- tetragonal ordered CoI1.5Cl0.5 in P42nm: r²SCAN+rVV10 atomic volume 32.1 A^3/atom
- tetragonal BeCrTiB2 in P42/mnm, spin-unpolarized: r²SCAN theoretical energy gap 0.00 eV
- monoclinic Pb2TlKS3 in Cc: a learned potential, which relaxed it where DFT didn't MLIP-relaxed volume 29.64 A^3/atom, ML-potential formation energy at its own relaxed geometry -0.610 eV per atom, distance to the convex hull for the structure optimised solely with a machine-learnt potential 30 meV per atom
- tetragonal KRbO in P4/nmm, gap: HSE06, wavelength: 589, thickness: 500: r²SCAN theoretical Kane energy E_P of the lowest direct interband transition 0.00 eV
- Sr2SiS4 in P21/m: an optimally tuned hybrid (PBE-based, with a spin-orbit correction) offset of the lowest direct gap above the band gap, calculated with the optimally tuned hybrid 0.21 eV
- tetragonal Cu3Ba2O4Br2 in I4/mmm: GGA-PBE largest site-resolved magnetic moment 0.40 μB, magnetization 0.04 T, unsigned degree of spin polarisation at E_F 45 %, E(lowest non-FM order) − E(FM) -2 meV per magnetic atom
- K2Hg3S4 in Ibam: r²SCAN O2 mass uptake (step 1) 7.9 %
- rhombohedral Ta3As2Te2 in R-3m: r²SCAN+rVV10 atomic volume 21.2 A^3/atom
- hexagonal Be2ZrP2 in P63/mmc: r²SCAN B_0 128 GPa, shear modulus 71 GPa, Young's modulus of elasticity 180 GPa
- orthorhombic MgB2C2 in Pmma: r²SCAN atomic volume 9.4 A^3/atom
- (NH4)2V2HCl5 in Pm: r²SCAN+rVV10 net magnetic moment μ 0.00 μB per atom
- rhombohedral AlBiO3: HSE theoretical energy gap 3.97 eV
- rhombohedral TiNiN2 in R-3m: r²SCAN atomic volume 9.3 A^3/atom
- RbMnP in P4/nmm: HSE theoretical energy gap 1.80 eV
- LiNi2CrO4 in P-1: r²SCAN+U formation energy per atom -1.78 eV per atom
- Fe3Ni3Ge2 in P-4m2: r²SCAN bulk elastic modulus 185 GPa